Calculated properties

compound  space group  system  functional  remark  result
the reaction Al(CH2CHCH2)Cl* → Al(CH2CHCH2)* + Cl* on Al/Ni-terminated NiAl(110)  -  -  RPBE//rev-vdW-DF2  -  activation barrier relative to the adsorbed reactant 0.67 eV
gas-phase reaction Zn(iPr)2 + H2O → Zn(iPr)(OH) + C3H8  -  -  transition-state theory on r²SCAN-D4//PBE0-D3(BJ)  not checked against measurements; the barrier from the reactants' complex may be much higher  log10 of the reaction frequency per molecule (s⁻¹) in 100 Pa of co-reactant at 200 °C -4.4; log10 of the reaction frequency per molecule (s⁻¹) in 100 Pa of co-reactant at 300 °C -3.2; log10 of the reaction frequency per molecule (s⁻¹) in 100 Pa of co-reactant at 400 °C -2.3
amorphous In-Ga-Zn oxide (In:Ga:Zn = 3:1:2)  -  In atom (bonded to 6 O at 2.09 to 2.35 Å), defect-free, quenched sample 7  r²SCAN with semicore states  such values missed their lab check, which had only other elements; a learned potential made the glass  C_Q (e²qQ/h) of ¹¹⁵In -292 MHz
the aqueous cleavage of the Sn-O bond of Sn(OH)3-OGa(OH)2(H2O) (a cluster model of an oxide of In, Ga, Zn or Sn, such as IGZO or ITO) by acid hydrolysis with H3O⁺  -  3 further explicit waters, etchant at 1 mol/L, hydrolysis  PBE0-D3(BJ)/SMD//B3LYP-D4  this method missed its lab check; the metal has fewer neighbors than in many solids, so may react far more easily than its film; the metal may hold too few waters; ωB97M-V's barriers on metals are below measured ones; forms with a further bridge, which can be much lower, were left out  activation free energy at 25 °C (largest rise from the reactants or any earlier minimum) 33.9 kJ mol⁻¹; log₁₀(k_TST/s⁻¹) per bond (25 °C, [etchant] = 1 M) 6.8
tungsten  #229  substitutional Ni on the W site at the maximum of the generalized stacking fault energy (GSFE) curve for 1/2[1-11] slip on the (110) plane  RPBE on r²SCAN geometries  not checked against measurements; the reference site may not be converged  ΔE_seg (site adjacent to the fault plane, nearest position, negative = segregation favored) -0.871 eV
F_O in amorphous In-Zn oxide (In:Zn = 1:2)  -  at an O site originally bonded to Zn at 1.92 Å, Zn at 1.99 Å, Zn at 2.08 Å, In at 2.10 Å  HISS  a learned potential made the glass; not checked against measurements; one site in one model; a lower form of another sort isn't counted  (+/-) CTL below the CBM -0.70 eV
O-deficient orthorhombic Pca2_1 HfO2 with uncompensated vacancies on 3.12% of the O sites  -  (111) film at 0% biaxial strain, Hf32O62 cell  LDA  not checked against measurements  unit-cell edge length a 5.181 Å; lattice constant b 4.974 Å; c-axis length 4.976 Å
rutile TiO2 with 1 Zr for Ti in 8 formula units  -  (110) film at -2% biaxial strain, space group Imm2, the ideal rutile cell's axes a ≤ b, single domain at 0 K and fixed strain  PBEsol  the same calculation in r2SCAN+rVV10 missed its lab check; for one orientation of the dopants; undoped rutile TiO2 comes out much too soft  average total (electronic + ionic) dielectric constant 121; static dielectric constant perpendicular to the film 136; a-axis static dielectric constant 121; static εr along b 121; total (ionic + electronic) dielectric constant in the c direction 121